Computed values

Q: What does DD-PBE0 on HSE06 geometries give for O on C's site next to interstitial O in 4H-SiC (P63mc) (4H polytype, charge +1, spin 1/2, on the hexagonal site of C, about Cs symmetry, nucleus: C with 4 Si at 1.87 to 1.89 Å, 1.89 Å from the atom with the most spin) (remark: this charge is never the stable one)?
A: The ¹³C isotropic hyperfine parameter a_iso is 32.9 MHz, the dipolar ¹³C hyperfine coupling constant T (A∥ = a_iso + 2T) is 5.49 MHz and the atomic spin population (Voronoi partitioning) is 0.067 electrons.

Q: What does DD-PBE0 on HSE06 geometries give for substitutional F in cubic diamond (C) (charge +2, spin 1/2, about C3v symmetry, nucleus: C with 4 C at 1.53 to 1.57 Å, 2.31 Å from the atom with the most spin, mean of 3 alike)?
A: The ¹³C isotropic hyperfine parameter a_iso is 12.9 MHz, the dipolar ¹³C hyperfine coupling constant T (A∥ = a_iso + 2T) is 1.65 MHz and the atomic spin population (Voronoi partitioning) is 0.013 electrons.

Task: estimate the r²SCAN on HSE06 geometries result for O-site F adjacent to O-site C in beta-Ga2O3 (C2/m, no. 12) (charge 0, spin 1/2, on the O site with 3 Ga at a mean 1.91 Å and the O site with 3 Ga at a mean 1.87 Å, about C1 symmetry, nucleus: C with 3 Ga at 1.87 to 1.89 Å, part of the defect and with the most spin) (remark: this charge is never the stable one; in a test radical the isotropic part was over 25% off the all-electron value).
Answer: ¹³C isotropic hyperfine parameter a_iso 153 MHz and dipolar ¹³C hyperfine coupling constant T (A∥ = a_iso + 2T) 72.1 MHz

Task: estimate the PBEsol on HSE06 geometries result for a C interstitial defect adjacent to substitutional Zn in Si (charge -1, spin 1/2, about C2v symmetry, nucleus: C with 2 Si at 1.79 to 1.80 Å and 1 Zn at 1.94 Å, part of the defect and with the most spin) (remark: a lower, rearranged state exists).
Answer: ¹³C isotropic hyperfine parameter a_iso 34.0 MHz, dipolar ¹³C hyperfine coupling constant T (A∥ = a_iso + 2T) 33.9 MHz and atomic spin population (Voronoi partitioning) 0.403 electrons